Computed values

According to rev-vdW-DF2//r2SCAN+rVV10, the reaction AlMe2(OiPr) → AlMe(OiPr)* + Me* (AlMe2(OiPr) = isopropoxodimethylaluminium) on bare Cu(111) (0.88 nm² cell) (remark: not checked against measurements) has an energy of the adsorbed products relative to the separated reactants of -0.96 eV. According to HSE06 ΔSCF on r2SCAN+rVV10 geometries, a surface O atom (bonded to 2 Hf, and to Si of the adsorbate; 0.1 Å above the adsorbate-free surface's top heavy atom) beside reacted SiMe3Cl (split into C3H9Si (on O) and Cl (on Hf)) on pristine (001) facet of m-HfO2 (surface coverage 0.95 nm⁻²) (remark: its lab check passed, but had no case like this; the surface is metastable, as it has a lower form; other products may be lower) has an O 1s binding energy (referenced to the vacuum level of the adsorbate-free surface, calibrated to one measured line) of 536.71 eV and an O 1s CLS relative to the substrate component of 0.67 eV. At the ωB97M-V/SMD//B3LYP-D4 level, aqueous-phase Ge–H bond breaking by the NH2O⁻ ion in GeH(GeH3)2-H (a molecular model of germanium) (3 additional explicit water molecules, 1 M etchant, direct pathway without adduct formation) (remark: this method missed its lab check) shows an electronic energy of the reactant complex relative to the isolated reactants of -25.9 kJ mol⁻¹, an electronic energy of the transition state relative to the separated reactants (Ge-O forms, Ge-H breaks and 2 H transfers) of 80.9 kJ/mol and an electronic energy of the post-reactive complex measured from the reactants at infinite separation of -8.7 kJ mol⁻¹. According to HSE06 on r2SCAN geometries, an O atom (bonded to 3 In and 1 Ga; 3.22 Å from the defect) at interstitial H (charge -1; as a hydroxyl; nearest metals Ga at 2.4 Å, Ga at 2.5 Å, In at 2.7 Å, In at 2.7 Å and Ga at 2.7 Å) in a-In-Ga-O (cation ratio In:Ga = 1:1) (remark: such values missed their lab check; a learned potential made the glass; metals trap two of the electrons, and in HSE06 such forms are almost never as stable as charge +1; includes a lasting rearrangement of the glass) has a C_Q(¹⁷O) of -2.48 MHz. At the LAK level, Ge1 Ni2 P1 (Pbcm) (r2SCAN-relaxed structure, c < b < a) shows a specific Sharvin conductance, (001) plane of 0.808 ×10¹⁵ S/m², a specific Sharvin conductance, (100) plane of 0.635 ×10¹⁵ S/m², a specific Sharvin conductance, (010) plane of 0.771 ×10¹⁵ S/m², a specific Sharvin conductance, (110) plane of 0.725 ×10¹⁵ S/m², a specific Sharvin conductance, (101) plane of 0.722 ×10¹⁵ S/m² and a specific Sharvin conductance, (011) plane of 0.734 ×10¹⁵ S/m². At the LAK on r2SCAN geometries level, an O atom (bonded to 1 Ga and 3 Zn; 3.63 Å from the defect) at interstitial H (charge -1; as a hydroxyl; nearest metals Ga at 2.3 Å, Zn at 2.5 Å, Zn at 2.8 Å, Zn at 2.9 Å and Zn at 3.0 Å) in a-Ga-Zn-O (cation ratio Ga:Zn = 1:1) (remark: such values missed their lab check; a learned potential made the glass; metals trap two of the electrons, and in HSE06 such forms are almost never as stable as charge +1; includes a lasting rearrangement of the glass) shows a C_Q(¹⁷O) of -1.24 MHz. According to r2SCAN on r2SCAN+rVV10 geometries, the adsorbed product of the step Si-H* + Hf(NMe2)4 → Si-Hf(NMe2)3* + HNMe2 on 4H-SiC(0001), with one H on each top Si atom (coverage 1.02 per nm²) (remark: the product may have lower forms) has a ΔE_vac relative to the adsorbate-free surface of -1.08 eV. At the r2SCAN+rVV10 level, an O vacancy near the interface of Si4O5N2 on Si(001) (1.9 Å into the amorphous Si4O5N2 from interface 1, total charge 0, reaction: among the atoms of Si-Si + H2O, a step that breaks Si-Si and O-H and forms Si-H and Si-H) (remark: one path at one site in one model; a more direct path may be much lower; not checked against measurements) shows a forward barrier height of 0.84 eV and an activation energy of the reverse reaction of 0.68 eV. According to CCSD(T)//ωB97X-D3(BJ), the gas-phase dissociative electron attachment e⁻ + RhClBr2 → RhBr2 + Cl⁻ (remark: not checked against measurements; a ground state's spin is unsure) has a 0 K thermochemical threshold energy of -1.25 eV. According to rev-vdW-DF2//r2SCAN+rVV10, the reaction Zr(HCOO)* + 3 F* → Zr vacancy + ZrF3(HCOO)(g) at a top Zr atom (originally bonded to 6 F) on β-ZrF4(-111) (1.80 nm² cell) (remark: not checked against measurements) has an E_des of the etch product of 2.11 eV. At the GGA-PBEsol level, Mo-substituted orthorhombic Pca2_1 HfO2 (Mo on 12.5% of cation sites) compensated by vacancies on 6.25% of cation sites (σ = 0, Hf26Mo4O64 SQS (one configuration), monodomain, direction 1 = longest axis, direction 3 = +P defined from the fluorite structure) (remark: not checked against measurements) shows a C11 of 221 GPa, a C22 of 297 GPa, a C33 of 308 GPa, a C23 of 94 GPa, a C13 of 58 GPa and a C12 of 87 GPa. At the LDA level, o-HfO2:Zr (Pca2₁, 25% of cations) with the dopants filling successive neighbouring cation planes stacked along [100] (unclamped Hf24Zr8O64 supercell, homogeneous polarization inversion that interconverts the polar and nonpolar layers) (remark: not checked against measurements; another path to the same state is lower) shows a ferroelectric switching energy barrier of 139.7 meV per formula unit. At the HISS level, the O–Se complex (O_i–Se_Si) in Si-I (N↑ − N↓ equivalent to 1 μB at q = +1 and 0 μB at q = 0) (remark: such values missed their lab check) shows a Franck–Condon energy E_FC in final charge state +1, from the ground-state geometry of initial charge state 0 of 0.05 eV, a Huang–Rhys factor in charge state +1, starting from the geometry of charge state 0 of 2.7, a ħΩ (charge +1, +1/0 configuration coordinate) of 18 meV, a Franck–Condon energy E_FC in final charge state 0, from the ground-state geometry of initial charge state +1 of 0.05 eV, a Huang–Rhys factor in charge state 0, starting from the geometry of charge state +1 of 4.6 and a ħΩ (charge 0, +1/0 configuration coordinate) of 11 meV. According to rev-vdW-DF2, the reaction MoH2Cp2* → MoHCp2* + H* on Si-terminated hexagonal MoSi2(10-11) (remark: this method missed its lab check) has a transition-state energy relative to the adsorbed reactant of 0.22 eV and an energy of the activated complex relative to the reactant in the gas phase of -1.02 eV. At the r2SCAN+rVV10 level, anatase TiO2 with 3 Ti replaced by Ge in a supercell of 8 formula units (single SQS, zero stress, space group P2) (remark: not checked against measurements) shows a computed band gap E_g of 2.71 eV. At the HSE06-D3(BJ)//r2SCAN+rVV10 level, the reaction O-MoCl4* + N2H4 → O-MoCl3(NHNH2)* + HCl (co-reactant's ligand exchange; following O-H* + MoCl5 → O-MoCl4* + HCl; the grafted Mo is bonded to one O of the surface) on α-cristobalite SiO2(101) with 4.9 single silanols per nm² (1.63 nm² cell) (remark: r2SCAN+rVV10 missed its lab check on barriers; a lower path may exist) shows an activation barrier from the adsorbed state of 1.45 eV, a saddle-point energy relative to the separated reactants of -0.22 eV and an activation energy of the reverse reaction starting from the adsorbed products of 0.64 eV. At the r2SCAN+rVV10 level, the reaction Ru(EtCp)(dmpd) → C14H19Ru* + H* (by C-H scission; Ru(EtCp)(dmpd) = (2,4-dimethylpentadienyl)(ethylcyclopentadienyl)ruthenium) at a full inhibitor layer of 3-hexyne (bound by hexyne → C6H9* + ½ H2; 3.2 per nm²) on bare Ru(0001) surface (1.57 nm² periodic slab model) shows an atoms-in-molecules (AIM) charge of the reacting Ru atom at the transition state of 0.10 e, an atoms-in-molecules (AIM) charge of the reacting C atom at the transition state of -0.16 e and an atoms-in-molecules (AIM) charge of the reacting H atom at the transition state of -0.10 e. According to r²SCAN, an O atom (neighbours Ga at 1.94 Å (which has 3 O), Zn at 1.95 Å (4 O), In at 2.04 Å (5 O); 2.61 Å from the defect) at an O vacancy holding one H (charge -1; as H on metal; the missing O was bonded to 2 Ga and 1 Zn; nearest metals Ga at 1.4 Å, Ga at 1.4 Å, Zn at 1.9 Å, Ga at 3.8 Å and In at 3.8 Å) in InGaZnO4 (amorphous, low density, 5.24 g/cm³) (remark: such values missed their lab check; a learned potential made the glass; metals trap two of the electrons, and in HSE06 such forms are almost never as stable as charge +1) has a C_Q(¹⁷O) of 5.34 MHz and an asymmetry parameter of the nuclear quadrupole interaction of 0.54. According to rev-vdW-DF2//r2SCAN+rVV10, the reaction Hf* + F* + iPrOH(g) → Hf(OiPr)* + HF(g) at a top Hf atom (originally bonded to 6 F) on HfF4 (100) surface (in-plane supercell area: 1.52 nm2) (remark: not checked against measurements) has a ΔE_rxn for the ligand-uptake step of -0.15 eV. According to r2SCAN+rVV10, H-covered Al(100) at a coverage of 18.9 H atoms/nm², starting from the clean surface (in-plane supercell area: 1.27 nm2) has a mean net atomic charge (Bader) of added H with 2 Al neighbors of -0.85 e and a ⟨d(H–Al)⟩ for added H bonded to 2 Al of 1.737 Å. At the r2SCAN + T-matrix and Boltzmann transport level, a substitutional Ir impurity at the Al site in α-Al2O3 (R-3c) (electrically neutral, 1x10^20 defects/cc) (remark: this method missed its lab check) shows a ⟨τ_ph-def⁻¹⟩ at 2 THz of 4.0 ns⁻¹, a ⟨τ_ph-def⁻¹⟩ at 3 THz of 34 ns⁻¹, a ⟨τ_ph-def⁻¹⟩ at 4 THz of 240 ns⁻¹, a ⟨τ_ph-def⁻¹⟩ at 6 THz of 200 ns⁻¹, a ⟨τ_ph-def⁻¹⟩ at 8 THz of 120 ns⁻¹ and a ⟨τ_ph-def⁻¹⟩ at 12 THz of 110 ns⁻¹. According to r2SCAN+rVV10//rev-vdW-DF2, cyclo[CCCH2CHCHCHCHCH] on the Si termination of IrSi(011) (axis setting b < a < c) (remark: the same calculation in rev-vdW-DF2 missed its lab check) has a formation energy relative to CH4(g) and H2(g) of 9.82 eV. At the LDA level, monoclinic (P21/c) ZrO2 with Sr on 6.25% of the cation sites and compensating vacancies on 3.12% of the O sites, with the dopants filling adjacent cation planes in turn, normal to the polar phase's b axis (stress-free, Zr30Sr2O62 cell) (remark: not checked against measurements) shows a mean optical dielectric constant of 5.18. At the rev-vdW-DF2 level, the Si-terminated HfSi(210) slab with SiCl2F adsorbed (bulk axes b < c < a) shows a shortest Si-Hf distance (adsorbate Si, surface Hf) of 2.62 Å, a shortest Cl-Hf distance (adsorbate Cl, surface Hf) of 2.63 Å, a fluorine–silicon bond length in the adsorbate of 1.61 Å and a longest Si-Cl bond length in the adsorbate of 2.31 Å. At the r²SCAN level, Ru2 Si1 (Pnma) (remark: not checked against measurements) shows a bulk ballistic G/A along [010] (T = 300 K) of 0.754 ×10¹⁵ S/m². At the HSE level, O-deficient site (V_O) with added F close to the a-Al2O3/a-InGaZnO4 interface (z = 2.0 Å into amorphous Al2O3, with z = 0 at interface 1) (remark: one site in one model; a lower structure may be missing; not checked against measurements) shows an E_b (positive if bound) vs. interstitial F 4.2 Å into amorphous Al2O3, E_F at the valence band maximum of amorphous InGaZnO4 of 2.20 eV, an energy to release F to an interstitial site 4.2 Å into amorphous Al2O3, Fermi level at mid-gap of amorphous InGaZnO4 of 2.20 eV and a binding energy of F relative to interstitial F at 4.2 Å into the amorphous Al2O3, positive for bound, E_F at the a-InGaZnO4 CBM of 2.20 eV. At the ωB97M-V//ωB97X-D3(BJ) level, gaseous Zr(OiPr)⁻ (anion of: isopropoxozirconium) shows a 2S+1 (ground state) of 3. At the ωB97M-V//ωB97X-D3(BJ) level, gaseous TeMe⁻ (anion of: methyltellurium) shows a 2S+1 (ground state) of 1. At the PBE0-D3(BJ)//ωB97X-D3(BJ) level, F atom elimination from HfF4(CO) upon gas-phase electron capture to leave the HfF3(CO)⁻ anion (remark: not checked against measurements) shows a 0 K thermochemical threshold energy of 4.64 eV. At the HSE06 on r2SCAN geometries (VASP) level, Ge on B's site at the coherent twin boundary on (111) in B1 P1 (F-43m) (rotational twin, defect charge q = +1) (remark: not checked against measurements; uncertain by about 0.005 eV from the potential step across the fault) shows a dopant segregation energy at the site closest to the fault plane, taken from the side of the polar fault with the lower dopant energy, negative values meaning segregation is favored of -0.080 eV. According to r2SCAN+rVV10, an intralayer Cl interstitial in free-standing monolayer BiOCl (remark: the same atoms are lower as another defect; such values missed their lab check) has a (+/2+) thermodynamic transition level above the valence band edge of -0.22 eV, a (+/2+) thermodynamic transition level below the conduction band edge of 3.42 eV, an ε(+2/+1) vs. vacuum of -7.94 eV, a (0/+) thermodynamic transition level above the valence band edge of 2.18 eV, a (0/+) thermodynamic transition level below the conduction band edge of 1.01 eV and an ε(+1/0) vs. vacuum of -5.53 eV. According to binary-encounter-Bethe (BEB) theory on Hartree-Fock orbitals with an ωB97M-V threshold, gaseous AuCl(PH3) (name: chloro(phosphine)gold) (remark: not checked against measurements; Hartree-Fock's electronic state may differ from DFT's) has a total electron impact ionisation cross-section at 10 eV of 0.123 Å², a total electron impact ionisation cross-section at 12 eV of 0.899 Å², a total electron impact ionisation cross-section at 15 eV of 2.57 Å², a total electron impact ionisation cross-section at 20 eV of 5.64 Å², a total electron impact ionisation cross-section at 30 eV of 9.81 Å² and a total electron impact ionisation cross-section at 50 eV of 13.0 Å².